{"formula": "HZO", "sg": "Pc, monoclinic", "case": "Ga(Hf)–V(O) complex, 2Hf+1Zr-coordinated O site (mean 2.11 Å), net spin polarization 1 μB in the +2 charge state and 0 μB in the +1 charge state", "xc": "HSE", "remark": "from an extrapolated curve; such values missed their lab check", "relaxation energy (charge +2, from the geometry of charge +1) [eV]": 1.18, "Huang Rhys factor (charge +2, from the geometry of charge +1)": 36}
{"formula": "GaF₃ (amorphous)", "case": "reaction Ga* + F* + C2H6(g) → Ga(C2H5)* + HF(g) at a top Ga atom (originally bonded to 5 F), cell area 1.39 nm²", "xc": "r2SCAN+rVV10", "remark": "not checked against measurements; one site of one small amorphous model", "reaction energy of the ligand's uptake [eV]": 0.37}
{"formula": "a 2-atom Zn cluster on W(110), with half a layer of O in threefold hollows (2×1)", "case": "lowest form found, unreacted with the surface", "xc": "RPBE", "remark": "the same calculation in r2SCAN+rVV10 missed its lab check", "binding energy per atom against isolated adatoms (positive if bound) [eV]": 0.11, "energy to detach one atom as an isolated adatom [eV]": 0.22, "energy per atom relative to the bulk metal [eV]": 0.27, "binding energy per atom against free atoms (positive if bound) [eV]": 0.47}
{"formula": "reaction dmap* → CH3CHCH2N(CH3)CH3* + O* on Ni/Si-terminated NiSi(010) (axes b < a < c)", "case": "dmap: 1-dimethylamino-2-propoxide", "xc": "RPBE//rev-vdW-DF2", "remark": "not checked against measurements", "reaction energy (each species adsorbed separately) [eV]": -1.12}
{"formula": "fluorinated wurtzite ZnO(10-10), with 11.9 F per nm²", "case": "C atom (in CH3; bonded to 3 H, and to Zn of the surface) of reacted InMe3 (split into C2H6In (on F and O) and CH3 (on Zn)), coverage 0.75 per nm²", "xc": "r2SCAN ΔSCF on r2SCAN+rVV10 geometries", "remark": "not checked against measurements; the surface is metastable, as it has a lower form; other products may be lower", "core-level C 1s binding-energy shift (relative to C bonded to 3 H and In in gaseous InMe3) [eV]": 0.54, "initial-state part of the C 1s shift (relative to C bonded to 3 H and In in gaseous InMe3) [eV]": 1.44, "final-state (screening) part of the C 1s shift (relative to C bonded to 3 H and In in gaseous InMe3) [eV]": -0.90}
{"formula": "a-InGaZnO₄ model prepared by cooling at 3 K/ps", "case": "Zn atom (with a share of the trapped electrons; neighbours O at 2.00, 2.05 and 2.08 Å; nearest metal Ga at 2.42 Å; 2.46 Å from the defect) at interstitial H (charge -1; as a hydroxyl; nearest metals Zn at 2.5 Å, In at 2.6 Å, In at 2.7 Å, In at 2.7 Å and In at 2.7 Å)", "xc": "r²SCAN", "remark": "such values missed their lab check; a learned potential made the glass; metals trap two of the electrons, and in HSE06 such forms are almost never as stable as charge +1; includes a lasting rearrangement of the glass", "quadrupole coupling C_Q of ⁶⁷Zn [MHz]": 19.5, "field-gradient asymmetry η": 0.54}
{"formula": "gaseous MoO2Me", "case": "name: methyldioxomolybdenum", "xc": "G0W0@ωB97X-D3(BJ)//ωB97X-D3(BJ)", "remark": "not checked against measurements", "binding energy of occupied level 1 (counted from the highest, with levels of like energy grouped) [eV]": 8.9, "binding energy of occupied level 2 (counted from the highest, with levels of like energy grouped) [eV]": 11.0, "binding energy of occupied level 3 (counted from the highest, with levels of like energy grouped) [eV]": 11.3, "binding energy of occupied level 4 (counted from the highest, with levels of like energy grouped) [eV]": 12.4, "binding energy of occupied level 5 (counted from the highest, with levels of like energy grouped) [eV]": 12.8, "binding energy of occupied level 6 (counted from the highest, with levels of like energy grouped) [eV]": 13.1}
{"formula": "regular Si-N bond near the Si₃N₄/Si(001) interface", "case": "0.5 Å into the Si from interface 1, total charge 0, reaction: among the atoms of Si-N + HF, a step that breaks F-H and forms Si-F and N-H", "xc": "r2SCAN+rVV10", "remark": "one path at one site in one model; a more direct path may be much lower; not checked against measurements", "energy of the transition state relative to the neutral site alone and HF in the gas [eV]": 0.32}
{"formula": "Ag-for-Ti substitution at the (113) twin boundary of C54-TiSi₂", "case": "coverage of 2.79 solute atoms per nm², with c the longest axis and a the shortest", "xc": "PBEsol + Landauer transport", "remark": "the same calculation in r2SCAN missed its lab check on pure metals' clean boundaries; may not be converged", "specific resistance added to the clean boundary's [fΩ m²]": 0.32, "specific resistance [fΩ m²]": 1.98, "mean electron reflection probability [%]": 54.2, "Landauer conductance per area [×10¹⁵ S/m²]": 0.2744}
{"formula": "interstitial H in amorphous In2O3 (in cells of 150 atoms)", "case": "q = -1, hydroxyl site: O coordinated by In (2.21 Å), In (2.29 Å), In (2.30 Å), next O 1.89 Å away from H", "xc": "r²SCAN", "remark": "a learned potential made the glass; this method's wavenumbers just missed their lab check", "harmonic O-H stretch wavenumber [cm-1]": 3332, "O-H bond length [Å]": 0.986, "Bader charge of H [e]": 0.60}
{"formula": "polar orthorhombic (Pca21) HfO₂ with Y on 6.25% of the cation sites and compensating vacancies on 1.56% of the O sites", "case": "biaxially strained (+1%) (001) film, single Hf₃₀Y₂O₆₃ SQS, coherent polarization reversal by exchange of the polar and nonpolar spacer layers", "xc": "HSE06 on r2SCAN+rVV10 geometries", "theoretical band gap (at the transition state) [eV]": 5.00}
{"formula": "interstitial F atom in the subsurface layers of the Si/Ti-terminated Ti₅Si₃(0001) slab", "case": "F areal density 2.1 nm⁻², energetically preferred site between 2.15 and 4.3 Å deep", "xc": "BEEF-vdW on rescaled rev-vdW-DF2 geometries", "remark": "the same calculation in rev-vdW-DF2 missed its lab check on pure metals; reference state: not fully relaxed", "energy relative to F on the surface [eV]": 1.28}
{"formula": "wurtzite GaN", "sg": "P63mc", "case": "Cd on Ga's site next to F on N's site, charge 0, spin 1/2, about C1 symmetry, nucleus: Ga with 4 N at 1.93 to 1.96 Å, 3.12 Å from the atom with the most spin", "xc": "PBEsol on HSE06 geometries", "remark": "this charge is never the stable one; the isotropic part lacks core polarization", "isotropic ⁶⁹Ga hyperfine coupling a [MHz]": 92.1, "axial ⁶⁹Ga hyperfine coupling b (A∥ = a + 2b) [MHz]": 3.10}
{"formula": "gas-phase conversion of W(OH)Br₄ to W(OH)₂Br₃ via protonolysis by H₂O with release of HBr", "xc": "CCSD(T)//ωB97X-D3(BJ)", "remark": "the same calculation in ωB97M-V missed its lab check on transition metals' reaction enthalpies; strong spin-orbit coupling is left out", "reaction enthalpy at 298 K [kJ/mol]": -5.8}
{"formula": "niobium monocarbide", "sg": "Fm3̄m, cubic", "case": "vacancy-assisted La migration, substitutional on the Nb site, paired with V_Nb", "xc": "RPBE on r2SCAN geometries", "remark": "the same calculation in r2SCAN missed its lab check; the ideal crystal is unstable in this method; may not be converged with the cell's size; an upper bound", "activation energy of diffusion at a fixed vacancy concentration [eV]": 3.53}
{"formula": "Al3Hf", "sg": "I4/mmm", "case": "free-standing 0.97 nm diameter [110] nanowire, D022 structure, 24 atoms per repeat, as Al18Hf6", "xc": "RPBE on rescaled r2SCAN geometries", "density of states at the Fermi level [states/(eV atom)]": 0.611}
{"formula": "CdI2-type hafnium disulfide", "case": "Cu(Hf)", "xc": "HSE", "remark": "a charge may not be stable; a lower state may be missing; a further charge may be stable; this method missed its lab check", "lowest stable charge [e]": -3}
{"formula": "zinc blende ZnS doped with 50% Mg on the cation sites", "case": "unstressed, disorder represented by a single Zn₂₄Mg₂₄S₄₈ quasirandom cell", "xc": "r²SCAN", "remark": "not checked against measurements", "energy relative to the wurtzite phase [meV per formula unit]": 5.1}
{"formula": "(0001)-oriented α-Al₂O₃ with a hydroxylated surface (15.3 bridging OH sites/nm²)", "case": "band of the O-H stretch of hydrogen-bonded OH bonded to two Al (the lower in wavenumber of 2 such; one mode per cell) at the reacting site after the step O-H* + Si(nPr)Cl3 → O-Si(nPr)Cl2* + HCl, simulation cell of 1.4 nm²", "xc": "rev-vdW-DF2", "remark": "not checked against measurements; the product may have lower forms", "infrared intensity (per cell, field normal to the surface) [km/mol]": 0.0}
{"formula": "tantalum adatom on rhodium (110)", "xc": "transition-state theory on RPBE with PBEsol's prefactor", "remark": "the same calculation in r2SCAN+rVV10 missed its lab check on barriers; the adatom is metastable, as it's lower once it enters or rearranges the surface; the prefactor is assumed, and may be tenfold off", "rate per path of exchange with a surface atom (25 °C) [s⁻¹]": 1.3e+07, "rate per path of exchange with a surface atom (100 °C) [s⁻¹]": 1.4e+08, "rate per path of exchange with a surface atom (250 °C) [s⁻¹]": 2e+09, "rate per path of exchange with a surface atom (400 °C) [s⁻¹]": 8.8e+09}
{"formula": "the fourth transition state in the aqueous oxidation of the Ge-Si bond of Ge(OH)3-SiH3 (a cluster model of SiGe) by peracetic acid with HF", "case": "3 further explicit waters, etchant at 1 mol/L, its parts already together, multistep oxidation; at this point: Ge-Si breaks", "xc": "B3LYP-D4/C-PCM", "Ge-Si distance (bond to the leaving group) [Å]": 2.583, "magnitude of the imaginary frequency [cm-1]": 200}
{"formula": "SiGe:V (F-43m, N_V = 7.3×10²⁰ cm⁻³, 3.12% of Si sites)", "case": "ordered alloy, neutral dopants in a periodic supercell, undoped r2SCAN lattice parameters, without SOC", "xc": "HSE06 on r2SCAN geometries", "remark": "this method missed its lab check", "theoretical change in the band gap (undoped host with as many holes in jellium) [eV]": -0.006, "optical effective mass (undoped host with as many holes in jellium) [m_e]": 0.321, "unscreened plasma energy (undoped host with as many holes in jellium) [eV]": 1.77}
{"formula": "w-aluminum nitride", "case": "Hf(Al)–Li(Al) complex, charge 0, spin 1/2, about C1 symmetry, nucleus: N with 3 Al at 1.89 to 1.91 Å and 1 Li at 2.26 Å, with the most spin", "xc": "HSE", "net p spin on the atom (in its PAW sphere) [electrons]": 0.505}
{"formula": "β-Si3N4", "sg": "P63/m", "case": "Ge on Si's site next to Ge on Si's site, charge -1, spin 1/2, about C1 symmetry, nucleus: Si with 4 N at 1.65 to 1.74 Å, 3.02 Å from the atom with the most spin", "xc": "PBEsol on HSE06 geometries", "remark": "this charge is never the stable one; the isotropic part lacks core polarization", "isotropic ²⁹Si hyperfine coupling a [MHz]": -43.8, "axial ²⁹Si hyperfine coupling b (A∥ = a + 2b) [MHz]": -4.30}